Compound, Space group, Theory, Result
tetragonal Ca₂FeIr₃Si₄, "P4̄m2, tetragonal", r²SCAN, average QTAIM charge of Ca 1.42 e; average QTAIM charge of Fe 0.07 e; average QTAIM charge of Ir -2.17 e; average QTAIM charge of Si 0.90 e
tetragonal Sr₆N₂Te₃, "I4/mmm, tetragonal", r²SCAN+rVV10 shifted to the HSE06 gap, zero-frequency electronic refractive index 2.37; high-frequency dielectric constant 5.60; n at 589 nm 2.61; long-wavelength birefringence 0.112; optical birefringence at 589 nm 0.082; direct optical absorption onset E_onset at 1 μm⁻¹ 1.80 eV
monoclinic Ba₃Au₂Bi₄, "C2/m, monoclinic", r²SCAN+rVV10, volume-normalized absorption cross section of a small nanosphere in water (400–700 nm) 16 μm²/μm³; volume-normalized absorption cross section of a small nanosphere in water (700–1350 nm) 5.0 μm²/μm³
trigonal CrHfSnO₆, "P3̄1c, trigonal", r²SCAN+U, n(Sn 5p) per atom summed over filled states 0.9; Sn 5p-band center vs. VBM (occupied states) -4.73 eV; n(O 2p) per atom summed over filled states 4.9; O 2p-band center vs. VBM (occupied states) -2.94 eV
YIrF6, R-3, r²SCAN, dE_g/dP 8.2 meV/GPa; computed band gap volume deformation potential -0.10 eV; computed derivative of the smallest direct gap with respect to ln V -0.72 eV; bulk modulus 12.3 GPa
orthorhombic Rh₃Pt₃Sn₂, "Pmmm, orthorhombic", r²SCAN, EFG tensor eigenvalue V_zz for Sn 2.64 ×10²¹ V/m²; Sn quadrupolar asymmetry parameter η_Q 0.93
hexagonal Mg₂PtGe, "P6₃/mmc, hexagonal", r²SCAN, interband ε_2 at 0.5 eV 10; interband ε_2 at 0.75 eV 12; interband ε_2 at 1 eV 25; interband ε_2 at 1.25 eV 18; interband ε_2 at 1.5 eV 19; interband ε_2 at 2 eV 21
orthorhombic CuCoF₅, "Immm, orthorhombic", r²SCAN+U, DOS effective mass m_d* of the conduction band 42 mₑ; 300 K effective density of conduction-band states N_C 6.8e+21 cm^-3; energy offset of the next same-spin conduction band 0.19 eV; hole effective mass m_p* 1.7 mₑ; m_h* (DOS) 6.4 mₑ; hole effective density of states (Nv) at 300 K 4.1e+20 cm^-3